Calculated properties

According to PET-OMat-S (machine-learned potential), a (11$\bar{2}$0)-oriented GaPt$_2$Mg surface in No. 194 (10.6-Å-thick slab) has an E$_{surf}$ of 1.11 J/m2. According to r²SCAN, a neutral O-site vacancy (site 1 of 3) in Ruddlesden–Popper Ta$_2$SrK$_2$O$_7$ (24 atoms per supercell) (remark: doubtful: the moment doesn't fit the electron count, so bands are partly filled on this k-mesh) has a net spin magnetisation per cell of 1.25 μB and a maximum spin magnetic moment on a single atom of 0.114 μB. At the MACE-MPA-0 (machine-learned potential) level, W substituting for Ge in chalcopyrite ZnGeP2 in I-42d (1 in 10) shows an energy of substitution of 1.32 eV. According to optB88-vdW, a (100)-oriented TiBa$_2$Se$_4$ surface in No. 139 (9.8-Å-thick slab) has an electron affinity χ of 4.19 eV.